DFT results

Compound  Symmetry  Functional  Result
BaAgCdGe$_2$  F222  r²SCAN  mass per unit volume 6.972 g/cm^3; mean nearest-neighbour distance 2.822 Å; average distance between Cd and its 4 nearest neighbours 2.775 Å
Pb$_6$STe$_2$Se$_3$  C2/m  HSE  mass per unit volume 8.020 g/cm^3; mean nearest-neighbour distance 3.072 Å; a-axis length 22.96 Å; b-axis length 4.418 Å; c 7.649 Å; ∠(a, c) of the conventional cell 109.4 deg
CdMg4ZnO6  Cm  r²SCAN  mass per unit volume 4.104 g/cm^3; mean nearest-neighbour distance 1.981 Å; a-axis length 11.98 Å; b-axis length 3.305 Å; c 7.803 Å; ∠(a, c) of the conventional cell 103.7 deg
Sc3IrRhSn  I4/mmm  r²SCAN  mass per unit volume 8.082 g/cm^3; mean nearest-neighbour distance 2.836 Å; a-axis length 4.472 Å; c 22.55 Å; average distance between Ir and its 13 nearest neighbours 2.948 Å; average distance between Rh and its 13 nearest neighbours 2.948 Å
Ti$_3$NiAgAl  I4/mmm  r²SCAN  mass per unit volume 6.035 g/cm^3; mean nearest-neighbour distance 2.688 Å; a-axis length 4.009 Å; c 23.08 Å; average distance between Ni and its 13 nearest neighbours 2.860 Å; average distance between Ag and its 13 nearest neighbours 2.854 Å
Sr$_4$As$_2$ClBr  P2/m  HSE  mass per unit volume 3.926 g/cm^3; mean nearest-neighbour distance 3.124 Å; a-axis length 7.763 Å; b-axis length 4.536 Å; c 7.857 Å; ∠(a, c) of the conventional cell 109.7 deg
V$_3$CrRu$_4$  Im-3m  GGA-PBEsol  mass per unit volume 9.668 g/cm^3; mean nearest-neighbour distance 2.571 Å; a-axis length 5.937 Å; average distance between V and its 8 nearest neighbours 2.571 Å; average distance between Cr and its 8 nearest neighbours 2.571 Å
KNa$_7$O$_4$  P3m1  GGA-PBEsol  mass per unit volume 1.891 g/cm^3; mean nearest-neighbour distance 2.308 Å; a-axis length 7.371 Å; average distance between Na and its 3 nearest neighbours 2.292 Å; average distance between K and its 3 nearest neighbours 2.593 Å
Al$_8$As$_3$PSb$_4$  R-3m  r²SCAN  mass per unit volume 4.862 g/cm^3; mean nearest-neighbour distance 2.664 Å; a-axis length 7.559 Å; c 19.85 Å; average distance between As and its 6 nearest neighbours 2.624 Å; average distance between P and its 6 nearest neighbours 2.573 Å
Ba$_6$ZrO$_8$  Fm-3m  r²SCAN  mass per unit volume 5.542 g/cm^3; mean nearest-neighbour distance 2.445 Å; a-axis length 10.77 Å; average distance between Ba and its 6 nearest neighbours 2.728 Å
SnPbCd$_8$Se$_2$Te$_8$  Cmmm  GGA-PBEsol  mass per unit volume 7.385 g/cm^3; mean nearest-neighbour distance 2.957 Å; a-axis length 5.996 Å; b-axis length 30.09 Å; c 5.991 Å; average distance between Sn and its 6 nearest neighbours 3.009 Å
SnBi2As2S7  Cm  GGA-PBEsol  mass per unit volume 5.656 g/cm^3; mean nearest-neighbour distance 2.552 Å; a-axis length 12.50 Å; b-axis length 3.794 Å; c 11.54 Å; ∠(a, c) of the conventional cell 102.2 deg
PbGe$_3$Se$_6$  Pm  rev-vdW-DF2  mass per unit volume 6.263 g/cm^3; mean nearest-neighbour distance 2.631 Å; a-axis length 6.657 Å; b-axis length 3.814 Å; c 9.567 Å; ∠(a, c) of the conventional cell 101.1 deg
InAl$_4$BP$_6$  Cm  HSE  mass per unit volume 2.949 g/cm^3; mean nearest-neighbour distance 2.247 Å; a-axis length 19.88 Å; b-axis length 3.800 Å; c 6.632 Å; ∠(a, c) of the conventional cell 109.4 deg
Ca$_3$Zn$_5$Ru$_2$O$_{12}$  R32  r²SCAN  mass per unit volume 5.401 g/cm^3; mean nearest-neighbour distance 2.067 Å; a-axis length 9.120 Å; c 10.77 Å; average distance between Ca and its 6 nearest neighbours 2.464 Å; average distance between Zn and its 6 nearest neighbours 2.217 Å
CaMg$_5$ZnCu  Imm2  r²SCAN  mass per unit volume 2.726 g/cm^3; mean nearest-neighbour distance 2.767 Å; a-axis length 4.108 Å; b-axis length 8.302 Å; c 10.38 Å; average distance between Cu and its 7 nearest neighbours 2.728 Å
CaTi$_2$In$_4$  I4/mmm  r²SCAN  mass per unit volume 6.378 g/cm^3; mean nearest-neighbour distance 2.959 Å; a-axis length 7.402 Å; c 5.655 Å; average distance between In and its 11 nearest neighbours 3.114 Å
Mn$_6$Fe$_5$Ge  Cmmm  GGA-PBEsol  mass per unit volume 8.639 g/cm^3; mean nearest-neighbour distance 2.389 Å; a-axis length 3.939 Å; b-axis length 11.82 Å; c 5.627 Å; average distance between Fe and its 8 nearest neighbours 2.412 Å
Hg$_2$Al$_5$In$_3$Sb$_8$Te$_2$  Pm  r²SCAN  mass per unit volume 5.436 g/cm^3; mean nearest-neighbour distance 2.712 Å; a-axis length 7.774 Å; b-axis length 4.502 Å; c 18.59 Å; ∠(a, c) of the conventional cell 97.96 deg
V6Ni3Pt  Amm2  r²SCAN  mass per unit volume 8.993 g/cm^3; mean nearest-neighbour distance 2.543 Å; a-axis length 3.599 Å; b-axis length 3.592 Å; c 19.33 Å; average distance between Ni and its 12 nearest neighbours 2.580 Å
La$_4$Zn$_8$InGa$_3$  Fmm2  r²SCAN  mass per unit volume 6.968 g/cm^3; mean nearest-neighbour distance 2.741 Å; a-axis length 8.325 Å; b-axis length 10.74 Å; c 14.95 Å; average distance between In and its 4 nearest neighbours 2.807 Å
Pt$_6$Cu$_8$SnPb  P-1  r²SCAN  mass per unit volume 14.51 g/cm^3; mean nearest-neighbour distance 2.628 Å; a-axis length 4.679 Å; b-axis length 7.190 Å; c 7.274 Å; average distance between Sn and its 12 nearest neighbours 2.742 Å
MnNi$_4$Si$_5$Ge  Cm  r²SCAN  mass per unit volume 5.579 g/cm^3; mean nearest-neighbour distance 2.272 Å; a-axis length 8.266 Å; b-axis length 8.486 Å; c 5.915 Å; ∠(a, c) of the conventional cell 133.8 deg
Sn$_2$Ge$_4$Te$_3$S$_3$  Pm  GGA-PBEsol  mass per unit volume 5.548 g/cm^3; mean nearest-neighbour distance 2.545 Å; a-axis length 6.070 Å; b-axis length 3.931 Å; c 12.71 Å; ∠(a, c) of the conventional cell 96.57 deg
Ni3PdCu  Cmcm  GGA-PBEsol  mass per unit volume 10.03 g/cm^3; mean nearest-neighbour distance 2.488 Å; a-axis length 3.566 Å; b-axis length 17.80 Å; c 3.611 Å; average distance between Pd and its 12 nearest neighbours 2.566 Å
BaSrCu$_2$O$_4$  P-1  GGA-PBEsol  mass per unit volume 5.708 g/cm^3; mean nearest-neighbour distance 2.039 Å; a-axis length 5.467 Å; b-axis length 5.475 Å; c 8.318 Å; average distance between Sr and its 7 nearest neighbours 2.652 Å
Ba$_3$Pb$_5$Si$_4$O$_{16}$  Pm  r²SCAN  mass per unit volume 6.714 g/cm^3; mean nearest-neighbour distance 1.862 Å; a-axis length 7.523 Å; b-axis length 5.589 Å; c 10.69 Å; ∠(a, c) of the conventional cell 90.28 deg
SrSnZnSb2  Cmc21  r²SCAN  mass per unit volume 5.721 g/cm^3; mean nearest-neighbour distance 2.930 Å; a-axis length 4.723 Å; b-axis length 17.25 Å; c 7.343 Å; average distance between Sr and its 11 nearest neighbours 3.624 Å
MgHf2Ti3Ni6  Immm  r²SCAN  mass per unit volume 8.464 g/cm^3; mean nearest-neighbour distance 2.560 Å; a-axis length 4.275 Å; b-axis length 6.210 Å; c 12.96 Å; average distance between Ti and its 8 nearest neighbours 2.578 Å
LiAg$_3$Cd$_2$Ge$_2$Se$_6$Te$_2$  P1  HSE  mass per unit volume 5.389 g/cm^3; mean nearest-neighbour distance 2.503 Å; a-axis length 7.439 Å; b-axis length 7.534 Å; c 8.390 Å; average distance between Li and its 4 nearest neighbours 2.603 Å
CrZn$_8$  I4/mmm  r²SCAN  mass per unit volume 7.487 g/cm^3; mean nearest-neighbour distance 2.689 Å; a-axis length 8.117 Å; c 3.872 Å; average distance between Zn and its 12 nearest neighbours 2.715 Å
InGaAl4As6  Cm  HSE  mass per unit volume 4.330 g/cm^3; mean nearest-neighbour distance 2.465 Å; a-axis length 21.10 Å; b-axis length 4.062 Å; c 7.042 Å; ∠(a, c) of the conventional cell 109.5 deg